GaB₃N₄ (space group P-43m, no. 215) / PBEsol+D4 / average electronic part of the relative permittivity: 5.007 / direction-averaged n(0): 2.238 / extraordinary minus ordinary refractive index: 0.000
KBa₂BiO₅ (space group Immm, no. 71) / MACE-MPA-0 (machine-learned potential) / bulk modulus K: 66 GPa
Y3Ag2Ga (space group P4/mmm) / HSE12s / C33: 105.4 GPa / C44: 42.82 GPa / VRH Poisson's ratio: 0.273 / polycrystalline P-wave velocity: 4.207 km/s / vt (polycrystal): 2.351 km/s / ΘD (elastic): 270.4 K
YZrN2 (space group P4/mmm) / vdW-DF-cx / volume: 13.0 Å^3/atom
Ga₂Al₂N₃As (space group Pm, no. 6) / HSE (remark: doubtful) / calculated bandgap: 0.28 eV
Li₂BeSi (space group F-43m, no. 216) / GGA-PBEsol / me*: 0.43 mₑ
Ta2TiNi6Al3 (space group Immm) / MACE-MPA-0 (machine-learned potential) / isotropic shear modulus μ (Hill approximation): 48.42 GPa / E_VRH: 133.2 GPa / max. Γ phonon freq. (computed cell): 304.0 cm-1 / enthalpy of mixing ΔH_mix from the Fm-3m end members TiNi₂Al and TaNi₂Al: 0.014 meV atom⁻¹ / VRH Poisson's ratio: 0.376 / polycrystalline P-wave velocity: 5.230 km/s
Gd₅In (space group P4/mmm, no. 123) / HISS (remark: doubtful: it relaxed to a cell whose proportions differ from the given one's by over 8%) / calculated bandgap: 0.00 eV